Calculated properties

r2SCAN predicts that the (001) surface plane of Nb4SbSe8 (space group F-43m) (10.6 Å thick) has a work function of 4.87 eV.

HSE06 predicts that the (11-20) surface of Ru (space group R-3m) (5.4 Å film) (remark: doubtful: it includes the strain energy of another functional's geometry) has a surface energy of 3.52 J/m².